First-principles data

MACE-MPA-0 (machine-learned potential) run on platinum cobalt silicide PtCo3Si4 (Amm2), +2.25% shear strain between [100] and [001] finished: strain energy per atom = 1.637 meV per atom, shear stress = 1.942 GPa
DFT-PBEsol run on ordered Hf0.4Ti0.6N (Immm) finished: near-Fermi-level density of states (DOS, window half-width ≈ 0.2 eV) = 0.367 states/eV per atom
DFT-PBEsol run on molybdenum cobalt silicide MoCoSi (F-43m) finished: density = 7.339 g/cm^3, average nearest-neighbor distance = 2.378 angstrom, cell length a = 5.491 angstrom, mean Mo-site bond distance (CN = 4) = 2.378 angstrom
DFT (LDA) run on SrCaRu2O6 (I-42m), +1% uniaxial strain along [100] finished: average volume per atom = 11 Å^3/atom
DFT-PBEsol run on diamond-cubic Si, at 10 GPa finished: relative enthalpy ΔH vs. the Pm-3m polymorph = -6.33 meV per atom
MACE-MPA-0+D3(BJ) (machine-learned potential) run on ordered Mg0.25Cd0.75Se (Amm2), -1.5% uniaxial strain along [100] finished: strain energy per atom = 0.744 meV per atom, uniaxial stress (+ tensile, − compressive) = -0.570 GPa
MACE-MPA-0 (machine-learned potential) run on barium tantalum oxide BaTaO3 (Pm-3m), on the lattice of BaPaO3 finished: Hill shear modulus = 33.44 GPa, Young's modulus (Voigt–Reuss–Hill average) = 78.77 GPa, elastic constant C11 = 66.45 GPa, elastic constant C12 = 27.85 GPa, elastic constant C44 = 48.32 GPa, ν_VRH = 0.178
DFT (LDA) run on half-Heusler TaFeSb, +1.5% uniaxial strain along [110] (remark: doubtful) finished: average electron effective mass = 0.34 mₑ
DFT-PBEsol run on barium strontium tantalum oxide Ba3SrTa2O9 (P-3m1), -2% biaxial strain in the (11-20) plane finished: m_h* (harmonic average over directions) = 1.528 mₑ, strain energy per atom = 8.020 meV per atom, average of the two in-plane principal stresses (tension taken as positive) = -4.167 GPa
LAK run on ordered Ta0.5Nb0.5P (P3m1) (remark: doubtful) finished: near-Fermi-level density of states (DOS, window half-width ≈ 0.2 eV) = 0.435 states/eV per atom
rVV10 run on lead tin iodide Pb2SnI6 (P-3m1), -1.5% biaxial strain in the (0001) plane (remark: without LO-TO splitting) finished: highest phonon wavenumber at q = 0 (without LO–TO splitting) = 142 cm-1
DFT-PBE run on ZrTa2WC4 (Cmmm), +2% biaxial strain in the (010) plane finished: near-Fermi-level density of states (DOS, window half-width ≈ 0.2 eV) = 0.326 states/eV per atom, strain energy per atom = 20.25 meV per atom, average of the two in-plane principal stresses (tension taken as positive) = 13.93 GPa
PBE+D3(BJ) run on hafnium platinum sulfide HfPtS4 (P2/m), -3.6% biaxial strain in the (100) plane (remark: doubtful) finished: direction-averaged optical dielectric constant = 13.53, n_avg (long-wavelength limit, mean over directions) = 3.678
DFT-PBE run on cobalt iron nitride CoFeN2 (P-4m2), +0.8% biaxial strain in the (001) plane finished: near-Fermi-level density of states (DOS, window half-width ≈ 0.2 eV) = 0.638 states/eV per atom, average Fermi velocity = 3.317 10⁵ m/s, strain energy per atom = 1.158 meV per atom, average of the two in-plane principal stresses (tension taken as positive) = 2.098 GPa
DFT (LDA) run on tantalum niobium oxide TaNbO5 (Pmn21), +1% uniaxial strain along [010], other dimensions held finished: calculated E_g^dir = 2.695 eV
DFT-HSE06 run on Cd3MnAs2I2 (P3m1), spins ferromagnetic finished: magnetization M = 0.6 μB per atom
r2SCAN+D3(BJ)-ATM run on TiSe2O6 (P21/c), +1.5% biaxial strain in the (100) plane finished: strain energy per atom = 1.359 meV per atom, average of the two in-plane principal stresses (tension taken as positive) = 1.000 GPa
DFT-r2SCAN run on MgZnSi2O6 (Cm) finished: mean first-shell distance at the Si site = 1.761 angstrom
HSE06@PBE run on CaAl2HfO6 (P4/mmm) finished: calculated E_g^dir = 4.803 eV
DFT-PBE run on K2VSbO6 (Fm-3m), at 9 GPa finished: cell length a = 7.730 angstrom, density = 4.988 g/cm^3, average nearest-neighbor distance = 2.061 angstrom
LAK run on ordered Hf0.5Ti0.5B2 (P6/mmm), +3.6% uniaxial strain along [0001] finished: near-Fermi-level density of states (DOS, window half-width ≈ 0.2 eV) = 0.111 states/eV per atom, strain energy per atom = 16.02 meV per atom, uniaxial stress (+ tensile, − compressive) = 14.81 GPa
DFT-PBE run on lead hafnium zirconium oxide Pb2HfZrO6 (R3m), -1.2% biaxial strain in the (11-20) plane finished: strain energy per atom = 3.278 meV per atom, average of the two in-plane principal stresses (tension taken as positive) = -2.766 GPa
PW91 run on titanium phosphide Ti2P (P-62m) finished: near-Fermi-level density of states (DOS, window half-width ≈ 0.2 eV) = 0.887 states/eV per atom
DFT (LDA) run on ordered Sn0.5Ge0.5 (P63mc), +0.8% uniaxial strain along [11-20] finished: average volume per atom = 27 Å^3/atom
DFT-PBEsol run on Cs2SnBr3I3 (Fmm2) (remark: without LO-TO splitting) finished: highest phonon wavenumber at q = 0 (without LO–TO splitting) = 196 cm-1
PET-MAD-S 1.6 (machine-learned potential) run on In3AlSb3As (R3m) finished: lowest Γ-point phonon frequency excluding acoustic modes (imaginary reported as negative) = 40.23 cm-1
PBE+D3(BJ) run on MgIn2SiO6 (P-6m2) finished: enthalpy of formation = -2.0 eV per atom
DFT-PBE run on KYCrO3 (Imm2) (remark: not the ground state) finished: magnetization M = 0.5 μB per atom
DFT-PBEsol run on Nb2CN (R-3m), +1.5% biaxial strain in the (10-10) plane finished: near-Fermi-level density of states (DOS, window half-width ≈ 0.2 eV) = 0.318 states/eV per atom, average Fermi velocity = 7.120 10⁵ m/s, strain energy per atom = 8.591 meV per atom, average of the two in-plane principal stresses (tension taken as positive) = 8.552 GPa
DFT-r2SCAN run on hafnium titanium niobium nitride Hf2TiNbN4 (P2/m) finished: near-Fermi-level density of states (DOS, window half-width ≈ 0.4 eV) = 0.354 states/eV per atom
DFT-PBE run on cesium indium hafnium oxide CsInHf2O6 (P4/mmm) finished: cell length a = 4.176 angstrom, unit-cell edge length c = 8.184 angstrom, density = 8.151 g/cm^3, average nearest-neighbor distance = 2.213 angstrom
PBE+D3(BJ) run on InAlTe3 (P63/mmc), at 4 GPa (remark: doubtful) finished: near-Fermi-level density of states (DOS, window half-width ≈ 0.2 eV) = 0.132 states/eV per atom